Calculated properties

According to HSE06@PBE, the (100) surface of matlockite-type SrFCl [P4/nmm] (10.4 Å film) has an electron affinity of 1.19 eV.

According to MACE-MPA-0 (machine-learned potential), bismuth replacing tellurium (site 1 of 3) in WMoSeTe3 [#156] (1 in 12) (remark: doubtful: it includes the strain energy of another functional's geometry) has a substitution energy of 1.16 eV.

According to DFT-HSE06, an atomically thin sheet of KYF2I2 [#160] (1 layer) (remark: doubtful) has a work function of 7.01 eV.

At the DFT (LDA) level, a sheet of 3R-MoSSe [R3m] (3 layers) (remark: doubtful) shows an electron affinity of 5.69 eV.

At the DFT-PBE level, a (110) slab of PdHg (about 11 Å thick) shows a work function of 3.85 eV.

According to rVV10, TaMoN2 [#174] (remark: doubtful: the average over energy may be far from the value at the Fermi level itself, and can even change the other way) has a density of states within about 0.4 eV of the Fermi level of 0.457 states/eV per atom.

According to r²SCAN+rVV10, a sheet of Hf4ZrS10 [C2/m] (2 layers) has an ionization potential of 6.67 eV.

According to DFT-PBEsol, a (001) slab of ZnBi [#61] (8.3 Å film) has a mean distance to the nearest neighbour of 2.614 Å, a distance between the film's outermost nuclei of 6.239 Å and a shortest distance between two atoms of 2.522 Å.

At the DFT-r2SCAN level, body-centered cubic K shows a lattice constant a of 5.347 Å, a density of 0.849 g/cm³, a mean distance to the nearest neighbour of 4.631 Å and a mean distance from K to its 8 nearest neighbours of 4.631 Å. Experiment gives it a = 5.23 Å and a density of 0.851 g/cm³ (335.25 K, solid at melting point).

According to DFT-PBE, a neutral hydrogen interstitial in rock salt LiCl (32-atom cell, Li-rich) (remark: doubtful: it includes the strain energy of another functional's geometry) has a defect formation energy of 2.86 eV.

According to PET-OMAD-S (machine-learned potential), magnesium replacing indium in Ag6InSn [#25] (1 in 4) has a substitution energy of -0.77 eV.

According to DFT-PBEsol, lead replacing indium in In2GaAlO6 [#187] (1 in 6) (remark: doubtful: the moment doesn't fit the electron count, so bands are partly filled on this k-mesh) has a theoretical widest gap near the Fermi level of 0.671 eV and a theoretical gap between filled and empty levels of 0.000 eV.

According to B3LYP, V substituting for Hf in HfGeO4 [C2/c] (1 in 4) has a theoretical gap between filled and empty levels of 3.108 eV and a largest spin moment on one atom of 1.037 μB.

At the rev-vdW-DF2 level, phosphorus replacing sulfur (next to 3 Ta) in WTaS4 [#187] (1 in 16) shows a density of states within about 0.4 eV of the Fermi level of 0.351 states/eV per atom.

According to DFT-PBEsol, chlorine replacing oxygen in ZnO (1 in 18) has a lattice constant a of 3.265 Å, a lattice constant c of 5.296 Å, a mean distance from the doped site to its 4 nearest neighbours of 2.389 Å and a change in volume per atom of 3.764 %.

According to DFT-PBE, the (001) surface of CoNiAl2 [Cmcm] (8.2 Å film) has a mean distance to the nearest neighbour of 2.442 Å, a distance between the film's outermost nuclei of 6.323 Å and a shortest distance between two atoms of 2.394 Å.

According to DFT-PBE, sulfur replacing phosphorus in InGaPAs [#160] (1 in 7) (remark: doubtful) has a substitution energy of 0.07 eV.

At the DFT (LDA) level, a (100) slab of MgCuP [#62] (12.9 Å film) (remark: doubtful: it includes the strain energy of another functional's geometry) shows a surface energy of 1.29 J/m².

According to DFT-r2SCAN, zinc on a lattice site in In [#139] (1 in 27) has a substitution energy of 0.49 eV.

At the DFT-r2SCAN level, a neutral arsenic monovacancy in chalcopyrite MgSiAs2 [#122] (32-atom cell, from the pure elements) shows a defect formation energy of 3.15 eV.

At the PBEsol+D3(BJ) level, β-Ga2O3 shows a theoretical band gap of 2.12 eV. When it is measured, the band gap is 4.8 eV (approximate).

At the DFT-PBE level, a (010) slab of Cd2SnO4 [#55] (14.9 Å film) shows a surface energy of 0.97 J/m².

At the DFT (LDA) level, tellurium on a lattice site in trigonal Se [#154] (1.85% Te) shows a theoretical gap between filled and empty levels of 0.000 eV.

At the DFT (LDA) level, a neutral phosphorus-on-gallium antisite defect (site 1 of 4) in Ga4AsPSb2 [#6] (32-atom cell, from the pure elements) (remark: doubtful: it includes the strain energy of another functional's geometry) shows a defect formation energy of 1.89 eV.

At the DFT-PBEsol level, a sheet of TiVTe4 shows a density of states within about 0.4 eV of the Fermi level of 0.654 states/eV per atom, a spin polarisation near the Fermi level of 25.28 % and a largest spin moment on one atom of 1.152 μB.

According to DFT-PBE, LaRu3C2 [P6/mmm] has a lattice constant a of 5.560 Å, a lattice constant c of 2.919 Å, a density of 9.905 g/cm³, a mean distance to the nearest neighbour of 2.294 Å and a mean distance from La to its 20 nearest neighbours of 3.139 Å.

At the DFT (LDA) level, a (11-20) slab of ZnSnN2 [#156] (6.8 Å film) (remark: doubtful: it includes the strain energy of another functional's geometry) shows a surface energy of 1.42 J/m².

According to DFT-PBE, a (100) slab of In6Al (about 12 Å thick, with Mg for the outermost In) has a work function of 3.66 eV.

At the DFT-PBE level, a (10-10) slab of AlN (8.1 Å film) shows an ionization potential of 5.61 eV. In experiments on AlN (P63mc), the ionisation energy is 9.5 eV (air-exposed epitaxial film, unchanged after sputter and anneal, synchrotron ARUPS).

According to DFT-r2SCAN, nitrogen replacing carbon (next to 3 Nb and 3 Ta) in Ti2NbTa2C5 [#160] (6.67% N) has a lattice constant a of 3.128 Å, a lattice constant c of 38.24 Å, a mean distance from the doped site to its 6 nearest neighbours of 2.297 Å and a change in volume per atom of -0.045 %.

According to vdW-DF, a neutral tin monovacancy in H4SnN2F2 [#12] (36-atom cell) has a net spin moment of the cell of 4 μB and a largest spin moment on one atom of 0.723 μB.

At the PBE+D3 level, a neutral antimony-on-bismuth antisite defect (site 1 of 2) in a sheet of Bi2InSbTe6 (20-atom cell) (remark: doubtful) shows an electron affinity of 4.85 eV.